DFT results

compound  symmetry  case  theory  remark  result
orthorhombic HgSnS  Cmcm, No. 63  -  HSE  doubtful: it includes the strain energy of another functional's geometry  formation energy per atom -0.2 eV/atom
tetragonal Na2HCl  P4/mmm, No. 123  -  r2SCANh  -  strong-absorption onset (α = 10 μm⁻¹) 5.422 eV; reflectance R at λ = 589 nm 5.690 %; 589 nm refractive index 1.627; imaginary part of the refractive index at 589 nm 0.000; 193 nm refractive index 2.003; imaginary part of the refractive index at 193 nm 0.891
rhombohedral Mg2LaTaO6  R-3, No. 148  at 7.5 GPa  HSE  -  strong-absorption onset (α = 10 μm⁻¹) 6.152 eV; reflectance R at λ = 589 nm 10.52 %; 589 nm refractive index 1.960; imaginary part of the refractive index at 589 nm 0.000; 193 nm refractive index 3.080; imaginary part of the refractive index at 193 nm 0.701
tetragonal Rb2SbSeCl5  I4mm, No. 107  +1.12% shear strain between [110] and [001]  TPSSh  -  theoretical smallest direct gap 1.093 eV; elastic strain energy 0.032 meV/atom; shear stress τ 0.055 GPa